Compound, Symmetry, Case, Theory, Remark, Result
InAl2As3, P3m1, -, DFT-PBEsol, without LO-TO splitting, top zone-centre optical mode 363 1/cm
NiAs-type CrTe, P6₃/mmc, +1% biaxial strain in the (0001) plane, DFT-PBE, not the ground state, out-of-plane strain normal to (0001) -1.255 %